Calculated properties

crystal; space group; case; functional; remark; result; experiment
MgRbBO3; P213; V_{Mg}^{0}, 24-atom supercell; r²SCAN; -; "total magnetization of the cell 2 μ_B; maximum spin magnetic moment on a single atom 0.323 μ_B"; -
Hf3Si; I-4; (100) facet, film thickness 10.8 Å; r²SCAN; -; density of states within about 0.2 eV of the Fermi energy 0.796 states/eV per atom; -
PtPdCaGe2; Cmme; In_{Ge} (5-fold site), substituted fraction x = 1/12; r²SCAN; -; "length of lattice vector a 6.272 Å; b 6.180 Å; unit-cell edge length c 9.886 Å; mean dopant-site bond length (CN = 5) 2.686 Å; lattice volume change on a per-atom basis 1.950 %"; -
Ga2Rh2Ge; P-3m1; (10-10) facet, film thickness 10.7 Å; AM05; -; WF 4.3 eV; -
Mg2AuPt; R-3m; -; PBEsol; -; density of states within about 0.4 eV of the Fermi energy 0.392 states/eV per atom; -
In5P2AsSb2; Imm2; (100) facet, film thickness 8.7 Å; r2SCAN+SOC; doubtful: it includes the strain energy of another functional's geometry; specific surface energy 0.5 J/m^2; -
Al2CoRu2; I4/mmm; (001) facet, film thickness 14.0 Å; PBEsol; -; WF 3.3 eV; -
VAgBaTe3; P21/m; (010) facet, film thickness 8.5 Å; HISS; doubtful: it includes the strain energy of another functional's geometry; specific surface energy 0.5 J/m^2; -
Sc6FeSe2; P-62m; (10-10) surface, 19.0 Å film; HSE06; doubtful: it includes the strain energy of another functional's geometry; specific surface energy 0.5 J/m^2; -
ZnCd2MgO4; C2/m; -; r²SCAN; -; shortest interatomic distance 2.145 Å; -
In2Pt3Mg3; P63/mcm; Ne_{i}^{0}, 32-atom supercell; PBEsol; -; density of states within about 0.4 eV of the Fermi energy 0.340 states/eV per atom; -
Ni10ScLa; Pmmm; V_{Ni}^{0} (site 5 of 5), 24-atom supercell, elemental reference states; HSE06; doubtful: it includes the strain energy of another functional's geometry; defect formation energy 1.2 eV; -
CoBaP2O7; P-1; N_{O} (site 2 of 7), 3.57% N-doped; PBEsol; -; "total magnetization of the cell 13 μ_B; maximum spin magnetic moment on a single atom 2.600 μ_B"; -
AgCoCl3; -; neutral Cl vacancy (site 1 of 3) in a sheet, 20-atom cell; PBEsol; not the ground state; "total magnetization of the cell 11 μ_B; maximum spin magnetic moment on a single atom 2.364 μ_B"; -
Sn4Ge4Se7S5; P1; -; r2SCAN+rVV10; -; directional harmonic mean hole mass ⟨1/mh*⟩⁻¹ 0.608 m_e; -
ordered Ta3.5Nb0.5N3; C2/m; -; PBEsol; -; "polycrystalline longitudinal sound velocity 6.112 km/s; polycrystalline transverse sound velocity 3.356 km/s; Debye temperature (elastic) 492.1 K"; -
Ir5RhAl6; Cmmm; -; PBEsol; -; density of states within about 0.4 eV of the Fermi energy 0.316 states/eV per atom; -
Sn2Ge4SeTe5; Pm; Ga_{Ge} (next to 6 Te), substituted fraction x = 1/8; r²SCAN; doubtful: the cells may differ in a second way, such as a distortion that only some of them made, so their differences needn't come from the stated change; "length of lattice vector a 4.516 Å; b 4.180 Å; unit-cell edge length c 18.57 Å; mean dopant-site bond length (CN = 6) 3.082 Å; lattice volume change on a per-atom basis -1.630 %"; -
P; Amm2; V_{P}^{0} (site 1 of 4), 24-atom supercell; r2SCAN+D3(BJ); doubtful: the moment doesn't fit the electron count, so bands are partly filled on this k-mesh; "calculated width of the largest electronic gap close to EF 1.308 eV; calculated occupied-unoccupied gap 0.000 eV"; undoped P (bulk phosphorene (black phosphorus)): band gap 0.3 eV (298 K, bulk)
GaIr4Y2Ge3; P-4m2; V_{Y}^{0}, 30-atom supercell, elemental reference states; r2SCAN+SOC; doubtful: it includes the strain energy of another functional's geometry; defect formation energy 4.5 eV; -
ZrZn2F8; C2/m; (001) facet, film thickness 12.8 Å; PBEsol; -; calculated smallest valence-to-conduction band gap at the same k-point 4.743 eV; -
ZnHg2O3; Cmc21; V_{O}^{0} (2-fold site), 36-atom supercell, elemental reference states; LDA; doubtful: it includes the strain energy of another functional's geometry; defect formation energy 2.2 eV; -
ZnNiRuSc; F-43m; -; PBEsol; -; "density of states within about 0.2 eV of the Fermi energy 0.690 states/eV per atom; average band velocity magnitude at EF 3.817 10⁵ m/s; Hill-averaged shear modulus GH 55.61 GPa; E_VRH 149.3 GPa; C11 204.4 GPa; C12 135.1 GPa"; -
Ga3Fe13; Amm2; Ge_{Ga} (next to 12 Fe and 2 Ga), substituted fraction x = 1/6; r²SCAN; -; ΔE_sub 0.2 eV; -